DFT results

At the PBEsol on r2SCAN geometries level, N on O's site (2.1 Å into the amorphous HfO2 from the electrode's outer plane; nearest its centre are N at 0.0 Å, Ta at 1.8 Å and Hf at 2.1 Å) in a stack of TaN(001)/amorphous HfO<sub>2</sub>/TaN(001) with an excess of 4.8 O atoms nm⁻² (remark: atoms' shifts narrowly missed their lab check; one small model of the interface; the stack has a lower, rebuilt form; includes a wider rearrangement of the stack) shows an initial-state O 1s binding-energy shift caused by the defect (one atom 3.3 Å from the defect's centre) of 0.06 eV, an initial-state O 1s binding-energy shift caused by the defect (one atom 3.4 Å from the defect's centre) of -0.08 eV, an initial-state Ta 4f binding-energy shift caused by the defect (one atom 3.5 Å from the defect's centre) of 0.10 eV and an initial-state O 1s binding-energy shift caused by the defect (one atom 3.6 Å from the defect's centre) of -0.13 eV. At the HSE level, a V_N–2H complex near the Al<sub>2</sub>O<sub>3</sub>/GaN(0001) interface (Al<sub>2</sub>O<sub>3</sub>/GaN interface 2, nitrogen-polar (000-1) orientation of the GaN, 0.9 Å into the GaN) (remark: one site in one model; includes a wider rearrangement of the stack; the defect moves or rebonds away from this site; an unsure charge correction; the passivant doesn't stay bonded at the defect; not checked against measurements) shows a binding energy (positive if bound) relative to 2 separate atoms of interstitial H 5.1 Å into the GaN (Fermi level at the VBM of GaN) of 0.94 eV. According to r²SCAN, one S atom captured by the Ir monovacancy in IrSi (space group Pnma) (remark: not checked against measurements) has a log10 of the vacancies per host atom needed to trap half of the S (100 °C) of -31.6, a log10 of the vacancies per host atom needed to trap half of the S (400 °C) of -17.8 and a log10 of the vacancies per host atom needed to trap half of the S (800 °C) of -11.5. At the PBEsol ΔSCF on r2SCAN geometries level, Al-site Zr neighboring Al-site Zn in α-Al<sub>2</sub>O<sub>3</sub> (charge 0, atom: O with 2 Al at 1.84 Å, 1 Zr at 2.07 Å and 1 Zn at 2.30 Å, 2.1 Å from the defect) (remark: such values missed their lab check) shows a core-level O 1s binding-energy shift (relative to the perfect crystal) of -0.47 eV. According to RPBE//r2SCAN+rVV10, the reaction CH3* → CH2* + H* (decomposition of an adsorbed fragment; the group's H moves to a surface C atom that is bonded to its site) at two bonded surface atoms (C-CH3 and bare C) on otherwise H-covered diamond(110) (A<sub>cell</sub> = 1.07 nm²) (remark: not checked against measurements) has a reaction energy of 0.09 eV. At the HSE06 on r2SCAN geometries level, an In atom (bonded to 4 O; to 5 O without the defect; 2.82 Å from the defect) at an O vacancy (charge 0; the missing O was bonded to 3 In; nearest metals In at 2.3 Å, In at 2.3 Å, In at 2.4 Å, In at 2.8 Å and In at 3.2 Å) in amorphous In-Zn-O with In:Zn = 5:1 (remark: such values missed their lab check, which had only other elements; a learned potential made the glass) shows a quadrupole coupling C_Q of ¹¹⁵In of 344 MHz. According to r2SCAN+rVV10, La–Y co-doped polar o-phase Hf<sub>0.5</sub>Zr<sub>0.5</sub>O<sub>2</sub> (Pca2_1) with La on 6.25% and Y on 6.25% of cation sites, compensated by vacancies on 3.12% of O sites (fully relaxed (zero stress), one Hf<sub>14</sub>Zr<sub>14</sub>La<sub>2</sub>Y<sub>2</sub>O<sub>62</sub> SQS realization, single ferroelectric domain, Voigt axes 1 ∥ long lattice vector and 3 ∥ P counted from fluorite) (remark: not checked against measurements) has a piezoelectric constant d33 of -1.8 pm/V, a piezoelectric constant d31 of 0.0 pm/V, a piezoelectric constant d32 of -2.2 pm/V, a piezoelectric constant d15 of 2.0 pm/V, a piezoelectric constant d24 of 9.4 pm/V and a piezoelectric constant d33,f of a clamped film (along c) of -2.63 pm/V. At the rev-vdW-DF2 level, the reaction H2O* + O* → 2 OH* on Ni/Si-terminated NiSi(111) precovered with 13.0 O per nm² (slab cell with a surface area of 1.16 nm²) (remark: this method missed its lab check on clean surfaces' barriers; the layer has a lower arrangement that the search missed; the surface itself rearranges; the layer rearranges into a lower form than its reference; may include a further rebuilding of the surface; the top lies below the separated reactants or products) shows an energy of the transition state less that on the clean surface, both relative to the gas of -2.00 eV. At the RPBE on r2SCAN geometries level, dissolved Li in Nb (space group Im-3m) (remark: the same calculation in r2SCAN missed its lab check on differences between solutes) shows an equilibrium activation energy of diffusion by vacancies, from its most stable site of 3.00 eV. According to r²SCAN, the recoil ejection of SiH2 from the surface of clean Si(100)-p(2×2) buckled-dimer surface after addition of 8.5 H atoms per nm² (entire SiH<sub>2</sub> fragment knocked perpendicularly away from the surface, initially held by 2 Si–Si bonds with its Si atom 1.28 Å lower than the highest atom, lateral cell area 1.18 nm², 0 K) (remark: this method missed its lab check on differences between elements' cohesive energies) has a frozen-atom removal energy (to take neutral SiH2 far away with every atom frozen) of 5.08 eV. According to HSE06-D3(BJ), the band of the O-H stretch of OH bonded to two Hf (4 modes per cell) on hydroxylated monoclinic HfO<sub>2</sub>(001) slab carrying 7.6 bridging OH groups per square nanometer (1.1 nm² per periodic cell) (remark: not checked against measurements) has an infrared intensity (per cell, field normal to the surface) of 54 km/mol. According to r²SCAN, an O atom (bonded to 3 In and 1 Zn; 3.36 Å from the defect) at an O vacancy with one H 2.2 Å away (charge -1; as H on metal; the missing O was bonded to 2 In and 1 Zn; the metals nearest to the vacant site are Zn at 1.7 Å, In at 2.0 Å, In at 2.4 Å, Zn at 2.9 Å and Ga at 3.5 Å) in amorphous In-Ga-Zn oxide (In:Ga:Zn = 2:1:2) (remark: such values missed their lab check; a learned potential made the glass; metals trap two of the electrons, and in HSE06 such forms are almost never as stable as charge +1) has a quadrupole coupling C_Q of ¹⁷O of 2.45 MHz and a field-gradient asymmetry η of 0.89. According to HSE06 on r2SCAN+rVV10 geometries, w-ZnS:Cd with Cd at 33.3% of cation sites (stress-free, single Zn<sub>32</sub>Cd<sub>16</sub>S<sub>48</sub> special quasirandom structure, collective polarization reversal through the hexagonal-BN-like intermediate) (remark: not checked against measurements) has a switching barrier of 290.4 meV per formula unit. At the r²SCAN level, a vacant O site neighboring Zr-site La in HfZrO<sub>4</sub> (space group Pc) (ferroelectric orthorhombic phase with alternating (001) planes of Hf and Zr, q = -1, at the O site neighboring 2 Zr at 2.04–2.16 Å and 1 Hf at 2.13 Å) (remark: such values missed their lab check) shows an initial-state O 1s binding-energy shift from the perfect crystal (one atom 3.7 Å from the defect's centre) of -0.10 eV. According to r²SCAN, diffusion of Mn along the Σ3 (111) symmetric tilt grain boundary with a [1-10] tilt axis in bcc Mo (remark: this method missed its lab check) has a segregation energy from its most stable site in bulk Mo (negative if bound) of -0.55 eV. At the HSE06 on r2SCAN geometries level, an In atom (bonded to 5 O; 2.80 Å from the defect) at interstitial H (charge +1; as a hydroxyl; nearest metals In at 2.7 Å, In at 2.7 Å, In at 2.8 Å, Ga at 3.0 Å and Ga at 3.4 Å) in amorphous In-Ga-O with In:Ga = 1:1 (remark: such values missed their lab check, which had only other elements; a learned potential made the glass) shows a quadrupole coupling C_Q of ¹¹⁵In of 311 MHz.